DFT results

## reaction HCl* → Cl* + H* on Al/Rh-terminated RhAl(110) precovered with 6.9 Cl per nm², 1.01 nm² cell
r2SCAN+rVV10//rev-vdW-DF2 results
remark: not checked against measurements; an adsorbed state may be short-lived
reaction energy (each species adsorbed separately): -0.86 eV

## a shorted capacitor of polar (Pca21) ZrO2 (001) between WSi2(110) electrodes, 8 cation planes thick, tetragonal WSi2 strained to fit the film, abrupt single-domain model, polarization counted from cubic fluorite
r2SCAN+rVV10 results
remark: the same calculation in HSE06 missed its lab check; the electrode is strained by up to 7.2%
electron barrier (interface that the polarization points away from): 1.23 eV
electron barrier (interface that the polarization points toward): 2.29 eV
hole barrier (interface that the polarization points toward): 2.13 eV

## perovskite cell of 8 SrZrO$_3$ units with co-substitution of 1 Zr by Mg and 2 Sr by La, lowest arrangement found, stress-free, space group P1, pseudocubic axes a ≤ b ≤ c, single domain at 0 K and fixed strain
LDA results
remark: the same calculation in r2SCAN+rVV10 missed its lab check; the cell is polar, so this may be a frozen ferroelectric's response
mean static permittivity: 30.5
static permittivity along a: 31.7
static permittivity along b: 30.2
static permittivity along c: 29.5

## CdMg$_3$Te$_4$ (P$\bar{4}$3m), P-on-Mg substitution, an ordered alloy, in the growth that favours it most, with chemical potentials relative to the elements of -0.01 eV for P and -1.96 eV for Mg
r2SCAN+rVV10 with HSE06 band edges results
remark: not checked against measurements
formation energy with Fermi level at valence band top (charge +2): 0.51 eV
formation energy with Fermi level at valence band top (charge +1): 0.78 eV
formation energy with Fermi level at valence band top (charge 0): 2.34 eV
formation energy with Fermi level at valence band top (charge -1): 4.34 eV
formation energy with Fermi level at valence band top (charge -2): 6.80 eV
formation energy with Fermi level at valence band top (charge -3): 9.63 eV

## Al$_2$Sc (Fd$\bar{3}$m), self-supporting film (orientation (100), thickness 1.07 nm), 11 atomic layers, both faces Al-terminated, 300 K, current along the less conductive in-plane <110> axis
r2SCAN results
remark: not checked against measurements
ballistic conductance per width (Fermi level shifted by -0.2 eV): 4.68 G₀/nm
ballistic conductance per width (Fermi level shifted by -0.1 eV): 5.10 G₀/nm
ballistic conductance per width (Fermi level shifted by +0.1 eV): 5.13 G₀/nm
ballistic conductance per width (Fermi level shifted by +0.2 eV): 5.85 G₀/nm

## lone Zn adatom at a step of Rh(100) whose edge runs along a close-packed row
PBEsol results
remark: the same calculation in r2SCAN+rVV10 missed its lab check on metal adatoms
adsorption energy at the step's foot, from the free atom (negative if bound): -2.924 eV

## CaF2 (Fm-3m), interstitial In, in the lowest form on its migration path
PBEsol results
remark: depends on the cell's size; a rival form or path lies close; not checked against measurements
relaxation volume (charge +1, Fermi level at the valence band top): 31.1 Å³
relaxation volume (charge +1, Fermi level at the conduction band bottom): 41.9 Å³

## Ru at the (114)[1$\bar{1}$0] Σ9 STGB of fcc Ir, substituting for Ir, 3.19 solute atoms per nm²
PBEsol + Landauer transport results
remark: the same calculation in r2SCAN missed its lab check on pure metals' clean boundaries; a lower structure may exist; the solute hardly binds there; the solute's site lies off the boundary plane; may not be converged
specific resistance added to the clean boundary's: 0.012 fΩ m²
specific resistance: 0.555 fΩ m²
mean electron reflection probability: 53.4 %
Landauer conductance per area: 0.9623 ×10¹⁵ S/m²

## aqueous cleavage of the Si-N bond of Si(OSiH3)3-NHSiH3 (a cluster model of silicon oxynitride) by HO2⁻ (keeping its O-O bond), 3 further explicit waters, etchant at 1 mol/L, associative path
PBE0-D3(BJ)/SMD//B3LYP-D4 results
remark: this method missed its lab check
Gibbs energy of the first transition state relative to the separated reactants (Si-O forms, 25 °C): 34.6 kJ/mol
Gibbs energy of the first intermediate relative to the separated reactants (adduct, 25 °C): 10.0 kJ/mol
Gibbs energy of the second intermediate relative to the separated reactants (adduct, 25 °C): 30.7 kJ/mol
Gibbs energy of the product complex relative to the separated reactants (25 °C): -5.3 kJ/mol

## monoclinic zirconium dioxide, complex formed by a F-on-O substitution and an Y-on-Zr substitution, charge -1, spin 1/2, on the O site with 3 Zr at a mean 2.09 Å, about C1 symmetry, nucleus: Zr with 7 O at 2.08 to 2.26 Å, 3.24 Å from the atom with the most spin
HSE06 results
remark: hardly checked against measurements for such a metal; much of the isotropic part may be the PAW potential's error; the isotropic part is numerically unsure by about 3 MHz; the orbital term is left out, and may be large; the isotropic part lacks core polarization
isotropic ⁹¹Zr hyperfine coupling a: 30.9 MHz

## IrO2 (P42/mnm), Rh on O's site, rich limits set by the pure elements or spontaneous vacancies, ignoring other compounds
RPBE on r2SCAN geometries results
remark: not checked against measurements
solution energy (Ir-rich, Rh from bulk Rh): 4.73 eV
solution energy (O-rich, Rh from bulk Rh): 5.65 eV

## monoclinic-phase (001) HfO$_2$ on top of a-SiO$_2$, Si atom (bonded to 3 O at 1.68 to 1.71 Å and 1 Hf at 2.86 Å; 1.3 Å from the defect's centre; 0.6 Å into the amorphous SiO2 from the interface) at an O vacancy (charge -1; spin moment 1 μB; 0.6 Å into the amorphous SiO2 from the interface) in a stack
PBEsol ΔSCF on HSE06 geometries results
remark: atoms' shifts narrowly missed their lab check; one small model of the interface; the frozen core made Si's shifts 12% too large in test molecules
initial-state part of the Si 2p shift (relative to the mean line inside the amorphous SiO2 without the defect): -1.35 eV
final-state (screening) part of the Si 2p shift (relative to the mean line inside the amorphous SiO2 without the defect): -1.12 eV